C-type Y2O3, Si-vacancy pair (SiY–VO), defect charge +1, C1 point symmetry by RPBE at r2SCAN's lattice => mean distance from Si to 3 O neighbours (for the defect's Si) 1.757 Å
monoclinic ZrO2 (P21/c, No. 14), Ca-Si pair (CaZr–SiZr), defect charge -2, C1 point symmetry by r²SCAN => mean distance from Si to 3 O neighbours (for the defect's Si) 1.649 Å, net spin moment 0 μB